First-principles data

With optB88-vdW, we obtain for a two-dimensional crystal of W2Mo2S5Se3 [No. 8] (2 ML) (remark: doubtful) an electron affinity (EA) of 3.85 eV. With r²SCAN, we obtain for ZrTiSiGe [No. 6] a formation energy of -0.79 eV/atom.